compound; space group; functional; remark; result
ZnIr2S4; Fd-3m; r²SCAN; -; harmonic mean of the directional hole effective masses 1.129 m₀
TiAuAl; F-43m; LDA; doubtful; harmonic mean of the directional hole effective masses 0.367 m₀
LiGeP; R3m; HSE06; doubtful; harmonic mean of the directional hole effective masses 0.279 m₀
Mg3ZnSeTe3; R3m; LDA; -; harmonic mean of the directional hole effective masses 0.341 m₀
Pb2ZnSeTe2; I-4m2; LDA; doubtful: the gap is so narrow that the bands may be inverted; harmonic mean of the directional hole effective masses 0.433 m₀
MgPb4S5; R3m; r2SCAN+rVV10; -; harmonic mean of the directional hole effective masses 0.935 m₀
Sr2PbO4; I4/mmm; mBJ; doubtful; harmonic mean of the directional hole effective masses 1.110 m₀
NaAlHfO4; I-4; PBEsol; doubtful; harmonic mean of the directional hole effective masses 3.797 m₀
SrZnO2; P3_121; r²SCAN; -; harmonic mean of the directional hole effective masses 2.454 m₀
ScBi3As4O16; P2; PBEsol; -; "harmonic mean of the directional hole effective masses 0.894 m₀; Voigt–Reuss–Hill shear modulus 46.59 GPa; Hill Young's modulus EH 124.6 GPa; highest Γ-point phonon frequency of the simulation cell 800.2 cm^-1; ΔE_mix vs. Pbcn BiAsO4 and Pbcn ScAsO4 14.59 meV atom⁻¹; Poisson's ratio (Voigt–Reuss–Hill average) 0.337"
Rb4GaBr5; I4; r²SCAN; -; harmonic mean of the directional hole effective masses 1.820 m₀
BeCN2; I-4m2; r2SCAN+D3(BJ); doubtful; harmonic mean of the directional hole effective masses 0.758 m₀